| Compound | Symmetry | Case | Functional | Remark | Result |
|---|---|---|---|---|---|
| amorphous In-Ga-Zn oxide (In:Ga:Zn = 1:3:6) | - | Ga atom (bonded to 4 O; 3.87 Å from the defect) at an O vacancy (charge 0; the missing O was bonded to 1 Ga and 2 Zn; nearest metals Zn at 1.3 Å, Ga at 1.6 Å, Ga at 2.8 Å, Zn at 2.9 Å and Zn at 3.4 Å) | HSE06 on r2SCAN geometries | such values missed their lab check; a learned potential made the glass; the sign means little, as η is near 1 | quadrupole coupling C_Q of ⁷¹Ga 17.9 MHz |
| otherwise bare GaP(110) surface | - | reaction C2H5* + H* → C2H6(g) (recombinative desorption) at two top atoms that face each other across a trough (Ga-C2H5 and P-H), cell area 1.25 nm² | transition-state theory on RPBE//r2SCAN+rVV10 | r2SCAN+rVV10 missed its lab check on barriers | log10 of the rate constant of crossing the barrier in s⁻¹ (400 °C) 4.0; log10 of the rate constant of crossing the barrier in s⁻¹ (550 °C) 5.6; log10 of the rate constant of crossing the barrier in s⁻¹ (700 °C) 6.7 |
| unsupported (100) nanosheet comprising 6 cationic layers of orthorhombic Pca21-ZrO2 | - | polar axis [001], NH occupying surface O sites at a coverage of 1 per 26 Å² on each face | r2SCAN+rVV10 | not checked against measurements; the bare film is only metastable | energy change from the bare film (per O replaced by NH, taking up NH3 and giving off H2O, negative if favorable) 1.093 eV |
| alpha-quartz SiO2 | - | magnesium-sulfur pair (MgSi–SO), charge +1, spin 1/2, about C1 symmetry, nucleus: O with 1 Si at 1.59 Å and 1 Mg at 1.86 Å, 2.53 Å from the atom with the most spin | r2SCAN on HSE06 geometries | this charge is never the stable one | quadrupole coupling eQVzz/h of ¹⁷O 2.49 MHz; net spin on the atom (in its Voronoi cell) 0.135 electrons |
| clean NiAl(110) surface | - | ordered monolayer of the carboxylic acid C7H5F9O2 (R-COOH → RCOO* + ½ H2, R = 1H,1H,2H,2H-perfluorohexyl) | rev-vdW-DF2 | this kind of calculation missed its lab check | packing density with the lowest energy per molecule (out of 2.47, 2.89 and 3.46) 2.89 molecules/nm² |
| reaction MoCl5(g) + 11/2 SiHCl3(g) + H2(g) → MoSi2(s) + 7/2 SiCl4(g) + 15/2 HCl(g) | - | - | ωB97M-V with measured sublimation enthalpies and rev-vdW-DF2's formation energy of the solid | this method missed its lab check | reaction enthalpy at 298 K -0.64 eV |
| amorphous In-Ga oxide (In:Ga = 1:2) | - | Ga atom (bonded to 5 O; to 4 O without the defect; 3.82 Å from the defect) at interstitial H (charge +1; as a hydroxyl; nearest metals Ga at 2.5 Å, Ga at 2.6 Å, Ga at 2.8 Å, Ga at 2.9 Å and In at 3.1 Å) | HSE06 on r2SCAN geometries | such values missed their lab check; a learned potential made the glass; includes a lasting rearrangement of the glass | quadrupole coupling C_Q of ⁷¹Ga -30.5 MHz |
| zinc-blende GaAs | F-43m, No. 216 | oxygen-tellurium pair (OAs–TeAs), charge +1, spin 1/2, about C1 symmetry, nucleus: Ga with 1 O at 1.97 Å, 2 As at 2.44 to 2.48 Å and 1 Te at 2.74 Å, 3.84 Å from the atom with the most spin | HSE06 | this charge is never the stable one; the isotropic part lacks core polarization | principal ⁶⁹Ga hyperfine value (smallest in size) 118 MHz; principal ⁶⁹Ga hyperfine value (middle in size) 119 MHz; principal ⁶⁹Ga hyperfine value (largest in size) 129 MHz |
| diamond cubic Si | - | bismuth-sulfur pair (BiSi–SSi), energetically preferred configuration in each charge state | DD-r2SCAN | - | relaxation volume (charge +1, Fermi level at the valence band top) 13.4 Å³; relaxation volume (charge +1, Fermi level at the conduction band bottom) 10.7 Å³; slope of the formation energy with tensile biaxial strain in the (001) plane (charge +1, Fermi level at the valence band top) -105 meV/%; slope of the formation energy with tensile strain under uniaxial stress along [110] (charge +1, Fermi level at the valence band top, minimum over orientations) -95 meV/%; slope of the formation energy with tensile strain under uniaxial stress along [110] (charge +1, Fermi level at the valence band top, maximum over orientations) -3 meV/% |
| zincite (ZnO) | - | rhodium on the zinc site (RhZn), charge +2, spin 1/2, about Cs symmetry, nucleus: O with 1 Rh at 1.93 Å and 3 Zn at 2.00 to 2.09 Å, 1.93 Å from the atom with the most spin, mean of 2 alike | r2SCAN on HSE06 geometries | in a test radical the isotropic part was over 25% off the all-electron value | isotropic ¹⁷O hyperfine coupling a -41.2 MHz; axial ¹⁷O hyperfine coupling b (A∥ = a + 2b) -22.2 MHz |
| Ni replacing Al at the coincidence interface of Al3Sc(111) with O-terminated α-quartz SiO2(0001) | - | Γ = 1/0.87 atoms/nm², 3:4 interface supercell, twisted by 30°, SiO2 lattice strained 1.7% and 1.7% | RPBE | not checked against measurements; an idealized interface, with no sites tried inside the SiO2; the partner has distorted; a lower structure may exist; the solute relaxes over 1 Å off that site | segregation energy from a substitutional site in bulk Al3Sc (negative if bound) (most stable site) -1.12 eV |
| β-Si3N4(0001) slab terminated by 6.0 OH and 6.0 NH per square nanometer of surface | - | Cl atom (bonded to Zr; accepting 2 H bonds from O; one of 4 alike) of intact adsorbed ZrCl4, at a coverage of 0.67/nm² | PBEsol ΔSCF on r2SCAN+rVV10 geometries | not checked against measurements; the surface is metastable, as it has a lower form; a bond of the surface opens | core-level Cl 2p3/2 binding-energy shift (relative to Cl bonded to Zr in gaseous ZrCl4) -1.65 eV |
| gas-phase bond fission of LaCl3(CO) yielding LaCl2(CO) + Cl | - | - | ωB97M-V//ωB97X-D3(BJ) | not checked against measurements | bond dissociation energy at 0 K 4.99 eV |
| a shorted capacitor of wurtzite Al0.67Sc0.33N (0001) on Pt(111) and under Nb-ended NbN(111) | - | 8 cation planes thick, ordered alloy with zigzag chains of the rarer cation, fcc Pt and rock-salt NbN strained to fit the film, abrupt single-domain model, polarized toward the top interface, planes counted from the interface that the polarization points away from | r2SCAN+rVV10 | not checked against measurements; the top electrode is strained by up to 5.0% | out-of-plane polar cation-anion offset in cation plane 1 0.38 Å; out-of-plane polar cation-anion offset in cation plane 2 0.45 Å; out-of-plane polar cation-anion offset in cation plane 3 0.45 Å; out-of-plane polar cation-anion offset in cation plane 4 0.44 Å; out-of-plane polar cation-anion offset in cation plane 5 0.44 Å; out-of-plane polar cation-anion offset in cation plane 6 0.45 Å |
| the reaction CH3CH(CH3)OH* → CH3CH(CH2)OH* + H* on Ru(0001) precovered with 1.9 (Cp) per nm² | - | 1.59 nm² cell | rev-vdW-DF2 | this method missed its lab check on clean surfaces' barriers; any barrier to entering the layer is left out | energy of the transition state relative to the gas-phase reactant -0.01 eV |
| Si3N4 on the polar faces of Al0.25Ga0.75N | - | N atom (bonded to 3 Si at 1.73 to 1.88 Å; 3.5 Å from the defect's centre; 3.7 Å into the amorphous Si3N4 from the interface at the metal face (0001) of Al0.25Ga0.75N) at an N vacancy (charge -1; 5.3 Å into the amorphous Si3N4 from the interface at the N face (000-1) of Al0.25Ga0.75N) in a stack | HSE06 ΔSCF | atoms' shifts narrowly missed their lab check; one small model of the interface | core-level N 1s binding-energy shift (relative to the same atom without the defect) -0.37 eV |
| the aqueous cleavage of the Sn-O bond of Sn(OH)2F-OSn(OH)3 (a cluster model of SnO2) by HF2⁻ | - | 3 further explicit waters, etchant at 1 mol/L, a path on which the metal first binds the new group | ωB97M-V/SMD//B3LYP-D4 | this method missed its lab check; includes the metal's uptake of water; the metal may hold too few waters; forms with a further bridge, which can be much lower, were left out | electronic energy of the reactant complex relative to the separated reactants -184.0 kJ/mol; electronic energy of the first transition state relative to the separated reactants (Sn-F forms and H transfer) -166.0 kJ/mol; electronic energy of the first intermediate relative to the separated reactants (with the bond whole and a new group other than water on the metal) -224.7 kJ/mol; electronic energy of the second transition state relative to the separated reactants (Sn-F forms and H transfer) -179.7 kJ/mol; electronic energy of the second intermediate relative to the separated reactants (with the bond whole and a new group other than water on the metal) -262.6 kJ/mol; electronic energy of the third transition state relative to the separated reactants (Sn-O forms and Sn-O breaks) -186.0 kJ/mol |
| interstitial Mo in amorphous La2Si2O7 | - | charge: 0, configurational average over supercells | r²SCAN | not checked against measurements; a learned potential made the glass | barrier to migrate 10 Å from its lowest site 2.68 eV |
| amorphous GaZnO_x (Ga/Zn = 2/1) | - | Zn atom (neighbours O at 1.89, 1.96, 1.98 and 2.05 Å; nearest metal Ga at 2.98 Å; 2.34 Å from the defect) at interstitial H (charge +1; as a hydroxyl; nearest metals Zn at 2.3 Å, Ga at 2.4 Å, Zn at 2.5 Å, Ga at 2.7 Å and Ga at 3.2 Å) | HSE06 ΔSCF on r2SCAN geometries | not checked against measurements; a learned potential made the glass; includes a lasting rearrangement of the glass; without the cell's charged background, about 0.2 eV higher per unit of positive charge | core-level Zn 2p binding-energy shift (relative to its element's mean in the defect-free film) 0.21 eV |
| clean AlN(10-10) | - | W atom (in C10H24N3W; bonded to 3 N, and to 3 N and Al of the surface) of reacted W(NtBu)2(NMe2)2 (split into C10H24N3W (on Al and N) and C2H6N (on Al)), at a coverage of 0.59/nm² | r2SCAN on r2SCAN+rVV10 geometries | other products may be lower | Bader charge of W (ground state) 2.41 e |
| clean MgO(100) | - | Si atom (bonded to 2 H and 2 N, and to O of the surface) of intact adsorbed SiH2(NEt2)2, at a coverage of 0.57/nm² | r2SCAN ΔSCF on r2SCAN+rVV10 geometries | its lab check passed, but had no case like this | core-level Si 2p3/2 binding energy (from the vacuum level of the adsorbate-free surface, calibrated to one measured line) 105.31 eV |
| interstitial H near the interface of monoclinic ZrO2(001) on amorphous SiO2 | - | 0.4 Å into the amorphous SiO2 from interface 1, bonded to 1 O at charge +1, bonded to 2 Zr at charge -1 | HISS | one site in one model; shallow levels aren't counted; its depth differs with its charge | stable charge with the Fermi level at the VBM of monoclinic ZrO2 1 e; stable charge with the Fermi level at the CBM of monoclinic ZrO2 -1 e |
| Mg3CdTe4 | P-43m | Bi on Mg's site, an ordered alloy, in the growth that favours it most, with chemical potentials relative to the elements of 0 eV for Bi and -1.61 eV for Mg | r2SCAN+rVV10 with HSE06 band edges | not checked against measurements | formation energy with Fermi level at valence band top (charge +2) -0.35 eV; formation energy with Fermi level at valence band top (charge +1) -0.36 eV; formation energy with Fermi level at valence band top (charge 0) 1.52 eV; formation energy with Fermi level at valence band top (charge -1) 3.91 eV; formation energy with Fermi level at valence band top (charge -2) 6.99 eV; formation energy with Fermi level at valence band top (charge -3) 10.24 eV |
| In monomer at a close-packed step on Pt(100) | - | - | transition-state theory on r2SCAN+rVV10 | this method missed its lab check on barriers; the program warned about an electronic state | rate per path of descending the step by a hop (25 °C) 5.2 s⁻¹; rate per path of descending the step by a hop (100 °C) 1200 s⁻¹; rate per path of descending the step by a hop (250 °C) 640000 s⁻¹; rate per path of descending the step by a hop (400 °C) 2e+07 s⁻¹ |
| solid W(C5H4tBu)2H2 | - | hypothetical molecular crystal, P-1, primitive cell containing 2 f.u., structure prototype: the Mo analog | r2SCAN-D4//rev-vdW-DF2 | the same calculation in rev-vdW-DF2 missed its lab check on differences between like compounds; melting and decomposition are ignored; this method overstates metal-organics' vapor pressures, on average over tenfold | log10 of the vapor pressure in Pa (25 °C) -0.9; log10 of the vapor pressure in Pa (75 °C) 1.6; log10 of the vapor pressure in Pa (125 °C) 3.6; log10 of the vapor pressure in Pa (175 °C) 5.0; sublimation temperature at a vapor pressure of 1 Torr 359 K |
| hexagonal La2O3 | P-3m1, No. 164 | iron on the lanthanum site (FeLa), charge +2, spin 7/2, about Cs symmetry, nucleus: La with 7 O at 2.34 to 2.72 Å, 3.41 Å from the atom with the most spin, mean of 2 alike | r2SCAN on HSE06 geometries | hardly checked against measurements for such a metal; the isotropic part lacks core polarization | isotropic ¹³⁹La hyperfine coupling a 4.67 MHz; axial ¹³⁹La hyperfine coupling b (A∥ = a + 2b) 0.64 MHz |
| outward N diffusion at RuAl(110) (Al/Ru termination) | - | 4 N adatoms per cell (5.3 nm⁻²), the most weakly bound one resurfacing from its preferred site at most 2.15 Å deep to its preferred surface site while the rest remain adsorbed | RPBE on rescaled rev-vdW-DF2 geometries | not checked against measurements | overall barrier (without zero-point energy) 0.28 eV |
| platinum adatom on niobium (110) | - | - | transition-state theory on PBEsol with r2SCAN+rVV10's prefactor | the same calculation in r2SCAN+rVV10 missed its lab check on barriers | rate per path of hopping in the easiest direction (25 °C) 200 s⁻¹; rate per path of hopping in the easiest direction (100 °C) 18000 s⁻¹; rate per path of hopping in the easiest direction (250 °C) 3e+06 s⁻¹; rate per path of hopping in the easiest direction (400 °C) 5.2e+07 s⁻¹ |
| amorphous SiOₓ (x = 1.75) containing one interstitial Ir atom | - | εF = Eg/2, referenced to the VBM | DD-PBE0 on r2SCAN geometries | not checked against measurements; the glass is a bond-switching model; no lower charge was tried | most stable charge state 0.00 e |
| amorphous mixed oxide of indium, gallium and zinc in the atomic proportions 1:3:2 | - | Ga atom (neighbours O at 1.83, 1.83 and 1.94 Å; H at 1.55 Å; nearest metal Zn at 2.78 Å; 1.55 Å from the defect) at interstitial H (charge -1; as H on metal; nearest metals Ga at 1.6 Å, Zn at 2.3 Å, Zn at 2.4 Å, Ga at 2.7 Å and Zn at 3.1 Å) | HSE06 on r2SCAN geometries | such values missed their lab check; a learned potential made the glass; usually not the lowest form at this charge | quadrupole coupling C_Q of ⁷¹Ga 23.7 MHz; field-gradient asymmetry η 0.64 |
| monoclinic HfO2 | P2_1/c, No. 14 | sulfur-titanium pair (SO–TiHf), charge -2, spin 1, on the O site with 3 Hf at a mean 2.08 Å, about C1 symmetry, nucleus: S with 1 Ti at 2.33 Å and 3 Hf at 2.36 to 3.07 Å, part of the defect, 2.33 Å from the atom with the most spin | DD-PBE0 on HSE06 geometries | - | quadrupole coupling eQVzz/h of ³³S -7.72 MHz; net spin on the atom (in its Voronoi cell) 0.028 electrons |
| rutile SnO2 | P42/mnm | In on Sn's site next to In on Sn's site, charge +1, spin 3/2, about C1 symmetry, nucleus: Sn with 6 O at 2.00 to 2.13 Å, 2.13 Å from the atom with the most spin | r2SCAN on HSE06 geometries | a lower, rearranged state exists; a state with opposed spins is lower; the ground state is unsure; the isotropic part lacks core polarization | isotropic ¹¹⁹Sn hyperfine coupling a 53.4 MHz; axial ¹¹⁹Sn hyperfine coupling b (A∥ = a + 2b) 2.04 MHz |